Relaxed structures from a DFT study of Hf on Ag's site at the 1/2⟨110⟩ edge dislocation in Ag (Fm-3m)

They can include metastable forms and reference structures, such as a clean host or a free molecule. Learned potentials proposed many of the starting structures, and made any amorphous part.

The defect in the perfect supercell (Ag287Hf), relaxed in PBEsol with the first 48 atoms held:
288
Lattice="22.9323 0 0 11.4661 21.0646 0 0 0 9.93" pbc="T T T"
Ag 5.733 7.022 0
Ag 8.6 7.022 0
Ag 11.466 7.022 0
Ag 14.333 7.022 0
Ag 10.033 2.341 0.828
Ag 18.633 9.362 0.828
Ag 21.499 9.362 0.828
Ag 24.366 9.362 0.828
Ag 21.499 16.384 0.828
Ag 8.6 4.681 1.655
Ag 11.466 4.681 1.655
Ag 20.066 11.703 1.655
Ag 22.932 11.703 1.655
Ag 10.033 0 2.483
Ag 7.166 7.022 2.483
Ag 10.033 7.022 2.483
Ag 12.899 7.022 2.483
Ag 21.499 14.043 2.483
Ag 17.199 9.362 3.31
Ag 20.066 9.362 3.31
Ag 22.932 9.362 3.31
Ag 25.799 9.362 3.31
Ag 10.033 4.681 4.138
Ag 21.499 11.703 4.138
Ag 5.733 7.022 4.965
Ag 8.6 7.022 4.965
Ag 11.466 7.022 4.965
Ag 14.333 7.022 4.965
Ag 10.033 2.341 5.793
Ag 18.633 9.362 5.793
Ag 21.499 9.362 5.793
Ag 24.366 9.362 5.793
Ag 21.499 16.384 5.793
Ag 8.6 4.681 6.62
Ag 11.466 4.681 6.62
Ag 20.066 11.703 6.62
Ag 22.932 11.703 6.62
Ag 10.033 0 7.448
Ag 7.166 7.022 7.448
Ag 10.033 7.022 7.448
Ag 12.899 7.022 7.448
Ag 21.499 14.043 7.448
Ag 17.199 9.362 8.275
Ag 20.066 9.362 8.275
Ag 22.932 9.362 8.275
Ag 25.799 9.362 8.275
Ag 10.033 4.681 9.103
Ag 21.499 11.703 9.103
Ag 2.873 0.002 0.002
Ag 8.6 0.001 0.001
Ag 11.465 0.001 0.001
Ag 14.33 0 0.001
Ag 17.192 0.002 0.005
Ag 20.056 0.012 0.009
Ag 22.939 0.018 0.006
Ag 20.065 7.023 -0.001
Ag 22.933 7.022 0
Ag 8.6 14.038 0.004
Ag 11.467 14.038 0.003
Ag 14.334 14.042 -0.001
Ag 17.201 14.043 0
Ag 20.067 14.043 0
Ag 22.932 14.043 0
Ag 25.798 14.043 0
Ag 28.665 14.043 0
Ag 4.302 2.341 0.827
Ag 7.167 2.341 0.829
Ag 12.899 2.34 0.829
Ag 15.762 2.342 0.829
Ag 21.498 2.349 0.826
Ag 1.442 2.355 0.831
Ag 18.623 2.355 0.832
Ag 7.167 9.363 0.829
Ag 10.033 9.362 0.829
Ag 12.899 9.363 0.828
Ag 15.767 9.361 0.828
Ag 27.231 9.361 0.827
Ag 10.03 16.37 0.834
Ag 12.902 16.383 0.826
Ag 15.767 16.383 0.827
Ag 18.635 16.383 0.827
Ag 24.364 16.384 0.828
Ag 27.232 16.384 0.827
Ag 30.096 16.382 0.826
Ag 14.342 18.724 1.648
Ag 28.656 18.724 1.649
Ag 2.872 4.689 1.657
Ag 5.734 4.68 1.655
Ag 14.331 4.681 1.656
Ag 17.193 4.689 1.658
Ag 20.065 4.683 1.654
Ag 22.932 4.683 1.655
Ag 8.601 11.703 1.657
Ag 11.467 11.703 1.658
Ag 14.334 11.702 1.654
Ag 17.199 11.703 1.654
Ag 25.799 11.704 1.655
Ag 28.664 11.702 1.655
Ag 11.473 18.726 1.666
Ag 17.202 18.725 1.658
Ag 20.066 18.725 1.655
Ag 22.931 18.724 1.655
Ag 25.796 18.724 1.659
Ag 31.53 18.721 1.664
Ag 1.439 0.003 2.485
Ag 4.304 0.002 2.483
Ag 7.168 0.001 2.483
Ag 12.898 0.001 2.484
Ag 15.761 0.002 2.485
Ag 18.628 0.002 2.486
Ag 21.499 0.003 2.481
Ag 4.302 7.025 2.484
Ag 15.763 7.024 2.485
Ag 18.632 7.023 2.482
Ag 21.498 7.025 2.48
Ag 24.365 7.023 2.482
Ag 10.034 14.033 2.496
Ag 12.9 14.044 2.484
Ag 15.766 14.045 2.481
Ag 18.634 14.043 2.481
Ag 24.365 14.044 2.482
Ag 27.233 14.045 2.482
Ag 30.098 14.043 2.484
Ag 2.868 2.342 3.31
Ag 5.734 2.342 3.312
Ag 8.6 2.341 3.311
Ag 11.466 2.342 3.311
Ag 14.331 2.341 3.313
Ag 17.197 2.341 3.311
Ag 20.064 2.342 3.307
Ag 22.932 2.341 3.307
Ag 5.733 9.363 3.311
Ag 8.6 9.361 3.31
Ag 11.467 9.361 3.31
Ag 14.332 9.363 3.311
Ag 11.467 16.383 3.312
Ag 14.335 16.384 3.309
Ag 17.201 16.384 3.307
Ag 20.067 16.384 3.311
Ag 22.932 16.383 3.31
Ag 25.797 16.383 3.309
Ag 28.663 16.383 3.31
Ag 31.531 16.382 3.314
Ag 4.301 4.681 4.139
Ag 7.167 4.682 4.139
Ag 12.899 4.682 4.139
Ag 15.765 4.68 4.139
Ag 18.631 4.682 4.137
Ag 21.498 4.689 4.132
Ag 24.365 4.682 4.136
Ag 7.167 11.702 4.139
Ag 10.034 11.695 4.144
Ag 12.901 11.702 4.139
Ag 15.767 11.704 4.136
Ag 18.633 11.702 4.137
Ag 24.365 11.702 4.137
Ag 27.231 11.703 4.136
Ag 12.917 18.725 4.137
Ag 15.769 18.725 4.137
Ag 18.635 18.724 4.137
Ag 21.499 18.724 4.138
Ag 24.363 18.724 4.138
Ag 27.228 18.724 4.138
Ag 30.081 18.724 4.136
Ag 32.965 18.724 4.136
Ag 0.001 0.002 4.96
Ag 2.869 0.001 4.965
Ag 5.735 0.001 4.966
Ag 8.6 0.001 4.965
Ag 11.465 0.001 4.965
Ag 14.331 0 4.968
Ag 17.197 0 4.967
Ag 20.065 0.001 4.962
Ag 17.199 7.021 4.964
Ag 20.065 7.023 4.965
Ag 22.933 7.023 4.965
Ag 25.799 7.021 4.964
Ag 8.6 14.043 4.968
Ag 11.468 14.042 4.968
Ag 14.335 14.043 4.965
Ag 17.201 14.043 4.962
Ag 20.067 14.042 4.965
Ag 22.932 14.043 4.965
Ag 25.798 14.042 4.964
Ag 28.663 14.042 4.965
Ag 1.434 2.342 5.791
Ag 4.3 2.34 5.793
Ag 7.167 2.34 5.794
Ag 12.898 2.341 5.795
Ag 15.766 2.339 5.795
Ag 18.632 2.34 5.792
Ag 21.498 2.352 5.779
Ag 7.167 9.361 5.794
Ag 10.034 9.359 5.796
Ag 12.9 9.361 5.793
Ag 15.769 9.36 5.791
Ag 27.23 9.359 5.792
Ag 10.033 16.382 5.793
Ag 12.903 16.382 5.79
Ag 15.771 16.382 5.791
Ag 18.634 16.383 5.792
Ag 24.364 16.383 5.792
Ag 27.227 16.382 5.792
Ag 30.092 16.381 5.789
Ag 2.868 4.682 6.62
Ag 5.733 4.681 6.62
Ag 14.333 4.681 6.621
Ag 17.198 4.682 6.621
Ag 20.065 4.681 6.618
Ag 22.932 4.681 6.618
Ag 8.6 11.701 6.62
Ag 11.467 11.701 6.621
Ag 14.339 11.695 6.618
Ag 17.201 11.704 6.619
Ag 25.798 11.704 6.62
Ag 28.66 11.695 6.619
Ag 11.469 18.726 6.607
Ag 14.342 18.725 6.626
Ag 17.203 18.724 6.616
Ag 20.066 18.724 6.62
Ag 22.932 18.724 6.62
Ag 25.795 18.724 6.617
Ag 28.655 18.724 6.626
Ag 31.523 18.725 6.606
Ag 1.434 0.002 7.448
Ag 4.3 0 7.448
Ag 7.168 0 7.447
Ag 12.897 0.001 7.449
Ag 15.764 0.001 7.449
Ag 18.629 0.001 7.45
Ag 21.496 0.015 7.44
Ag 4.301 7.023 7.448
Ag 15.765 7.024 7.448
Ag 18.633 7.021 7.447
Ag 21.499 7.022 7.446
Ag 24.365 7.021 7.447
Ag 10.034 14.035 7.449
Ag 12.909 14.029 7.444
Ag 15.77 14.042 7.447
Ag 18.633 14.044 7.446
Ag 24.365 14.044 7.447
Ag 27.229 14.042 7.448
Ag 30.09 14.029 7.444
Ag 2.867 2.341 8.275
Ag 5.734 2.341 8.275
Ag 8.6 2.341 8.276
Ag 11.466 2.341 8.276
Ag 14.331 2.341 8.275
Ag 17.198 2.342 8.276
Ag 20.064 2.346 8.273
Ag 22.932 2.346 8.271
Ag 5.734 9.363 8.277
Ag 8.6 9.362 8.275
Ag 11.467 9.361 8.276
Ag 14.333 9.363 8.276
Ag 11.474 16.372 8.269
Ag 14.339 16.382 8.27
Ag 17.202 16.384 8.275
Ag 20.067 16.383 8.275
Ag 22.931 16.383 8.275
Ag 25.796 16.383 8.277
Ag 28.658 16.381 8.272
Ag 31.525 16.369 8.268
Ag 4.301 4.683 9.102
Ag 7.167 4.681 9.103
Ag 12.899 4.681 9.103
Ag 15.764 4.682 9.104
Ag 18.632 4.682 9.102
Ag 21.499 4.686 9.101
Ag 24.365 4.682 9.1
Ag 7.167 11.702 9.105
Ag 10.033 11.698 9.105
Ag 12.9 11.702 9.104
Ag 15.768 11.702 9.101
Ag 18.634 11.702 9.102
Ag 24.365 11.703 9.103
Ag 27.231 11.701 9.103
Ag 12.911 18.723 9.103
Ag 15.786 18.724 9.102
Ag 18.64 18.725 9.102
Ag 21.499 18.724 9.103
Ag 24.358 18.724 9.104
Ag 27.21 18.724 9.103
Ag 30.081 18.723 9.099
Hf 32.964 18.723 9.102
Ag 5.736 0.001 9.929
Ag 17.199 7.022 9.929
Ag 25.798 7.021 9.929
